At the DFT-PBEsol level, a (010) slab of orthorhombic MoW2 [Fmmm] (4.5 Å thick) shows an electron work function of 4.61 eV.